Compound	Case	Theory	Remark	log10 of the pseudo-first-order Eyring rate constant per bond in s⁻¹ at 80 °C and 1 mol/L etchant
the aqueous oxidation of the Ge-Ge bond of Ge(OGeH3)3-GeH3 (a cluster model of germanium under its native oxide) by peracetic acid	3 further explicit waters, etchant at 1 mol/L, multistep oxidation	ωB97M-V/C-PCM//B3LYP-D4	this method missed its lab check; the change with temperature is unreliable; B3LYP-D4 and ωB97M-V disagree, so the saddle may be misplaced; ωB97M-V's barriers for Ge and SiGe are far above those from measured etch rates	-6.5
aqueous HF etching of the Si–O bond of Si(OH)3-OC(O)CH3 (cluster model of deposited SiO2)	3 further explicit waters, etchant at 1 mol/L, associative path	LC-ωPBE-D3(BJ)/SMD//B3LYP-D4	this method missed its lab check; the change with temperature is unreliable	5.3